With r2SCAN meta-GGA, we obtain for the (010) surface of Ti2Ge3Si in Pmma (ending in half a plane of TiGeSi over TiGe2) an outward displacement of the outermost Ti atoms relative to the slab centre of -0.32 angstrom, an outward displacement of the outermost Ge atoms relative to the slab centre of -0.05 angstrom and an outward displacement of the outermost Si atoms relative to the slab centre of -0.11 angstrom.
With r2SCAN meta-GGA, we obtain for the (110) surface of Ba1 Bi1 I1 O2 in Cmcm (top layer Ba, then I) an outward displacement of the outermost Ba atoms relative to the slab centre of -0.28 angstrom.
Calculations on the (001) surface of Mg2 Pt1 Sr1 in Cmcm (top layer Mg, then SrPt) with r2SCAN meta-GGA yield an outward displacement of the outermost Mg atoms relative to the slab centre of -0.10 angstrom.
Calculations on the (210) surface of NaCl-type SnS (top layer half a layer of SnS, then SnS) with r2SCAN meta-GGA yield an outward displacement of the outermost Sn atoms relative to the slab centre of 0.02 angstrom and an outward displacement of the outermost S atoms relative to the slab centre of -0.12 angstrom.
Calculations on the (103) surface of Ni2 Pt3 Zn1 in P4/mmm (top layer Ni2 Pt3 Zn1, then Ni2 Pt3 Zn1) with r2SCAN meta-GGA yield an outward displacement of the outermost Pt atoms relative to the slab centre of -0.03 angstrom, an outward displacement of the outermost Ni atoms relative to the slab centre of -0.06 angstrom and an outward displacement of the outermost Zn atoms relative to the slab centre of 0.14 angstrom.
Calculations on the (100) surface of CuNbF6 in Fm-3m (ending in F over CuNbF4) with r2SCAN meta-GGA yield an outward displacement of the outermost F atoms relative to the slab centre of 0.08 angstrom.
Calculations on the (100) surface of Co2 F7 K3 in C2 (top layer F, then K) with r2SCAN+U yield an outward displacement of the outermost F atoms relative to the slab centre of -0.01 angstrom.
With r2SCAN meta-GGA, we obtain for the (511̄) surface of Al2 Fe8 Si1 in C2/m (top layer Al2 Fe8 Si1, then Al2 Fe8 Si1) an outward displacement of the outermost Al atoms relative to the slab centre of 0.19 angstrom and an outward displacement of the outermost Si atoms relative to the slab centre of -0.01 angstrom.
With r2SCAN+U, we obtain for the (0001) surface of Ba1 Fe4 O8 Sr1 in P3̄1m (top layer half a layer of BaO₂, then 2 Fe) an outward displacement of the outermost Ba atoms relative to the slab centre of -0.14 angstrom.
With r2SCAN meta-GGA, we obtain for the (001) surface of Ge5 N2 Sr6 in Pmmn (top layer 2 Sr, then 2 Ge) an outward displacement of the outermost Sr atoms relative to the slab centre of 0.01 angstrom.
Calculations on the (001) surface of Na2 O8 P1 Tm1 W1 in Ibca (top layer 2 O, then W) with r2SCAN meta-GGA yield an outward displacement of the outermost O atoms relative to the slab centre of -0.07 angstrom.
Calculations on the (101̄0) surface of Ag1 Si1 Tm1 in P6̄2m (top layer half a layer of Ag1 Si1 Tm1, then Ag) with r2SCAN meta-GGA yield an outward displacement of the outermost Tm atoms relative to the slab centre of -0.16 angstrom, an outward displacement of the outermost Ag atoms relative to the slab centre of -0.28 angstrom and an outward displacement of the outermost Si atoms relative to the slab centre of 0.04 angstrom.
Calculations on the (010) surface of Be1 Te2 Zn1 in Pmn2₁ (top layer ZnTe, then BeTe) with r2SCAN+rVV10 yield an outward displacement of the outermost Te atoms relative to the slab centre of 0.22 angstrom and an outward displacement of the outermost Zn atoms relative to the slab centre of -0.49 angstrom.
With r2SCAN+U, we obtain for the (001) surface of trirutile CoTa₂O₆ (top layer half a layer of CoO₂, then TaO₂) an outward displacement of the outermost Co atoms relative to the slab centre of 0.07 angstrom and an outward displacement of the outermost O atoms relative to the slab centre of 0.08 angstrom.
With r2SCAN meta-GGA, we obtain for the (102) surface of chalcopyrite AgAlS2 in I-42d (ending in S over Ag2Al2S2) an outward displacement of the outermost S atoms relative to the slab centre of 0.36 angstrom.
With r2SCAN meta-GGA, we obtain for the (101̄1) surface of As1 F6 K1 in R3̄ (top layer half a layer of K, then F) an outward displacement of the outermost K atoms relative to the slab centre of -0.48 angstrom.
Calculations on the (101) surface of alpha-cristobalite GeO₂ in P4₁2₁2 (top layer O, then O and Ge) with r2SCAN meta-GGA yield an outward displacement of the outermost O atoms relative to the slab centre of -0.98 angstrom.
Calculations on the (001) surface of Sn₂H₃CPO₃Cl₂ in P1̄ (top layer Cl, then Sn) with r2SCAN+rVV10 yield an outward displacement of the outermost Cl atoms relative to the slab centre of -0.01 angstrom.
With r2SCAN meta-GGA, we obtain for the (111) surface of β-MgPd3 in Pm-3m (ending in MgPd3 over MgPd3) an outward displacement of the outermost Mg atoms relative to the slab centre of -0.03 angstrom and an outward displacement of the outermost Pd atoms relative to the slab centre of -0.03 angstrom.
With r2SCAN+rVV10, we obtain for the (011) surface of Ga1 K3 Te3 in P2₁/c (top layer Te, then K and Ga) an outward displacement of the outermost Te atoms relative to the slab centre of 0.12 angstrom.
Calculations on the (110) surface of Mn2 O4 Zn1 in I4₁/amd (top layer half a layer of Zn, then 2 O) with r2SCAN+U yield an outward displacement of the outermost Zn atoms relative to the slab centre of -0.87 angstrom.
With r2SCAN meta-GGA, we obtain for the (100) surface of C4 Ir1 Sc3 in Immm (top layer C4 Ir1 Sc3, then C4 Ir1 Sc3) an outward displacement of the outermost Sc atoms relative to the slab centre of -0.04 angstrom, an outward displacement of the outermost Ir atoms relative to the slab centre of -0.16 angstrom and an outward displacement of the outermost C atoms relative to the slab centre of -0.15 angstrom.
Calculations on the (100) surface of As3 Ba2 Ti1 in Cmcm (top layer BaAs, then TiAs) with r2SCAN+rVV10 yield an outward displacement of the outermost Ba atoms relative to the slab centre of -0.04 angstrom and an outward displacement of the outermost As atoms relative to the slab centre of 0.01 angstrom.
Calculations on the (111) surface of C15 MgCu₂ (top layer half a layer of Cu, then Mg) with r2SCAN meta-GGA yield an outward displacement of the outermost Cu atoms relative to the slab centre of -0.12 angstrom.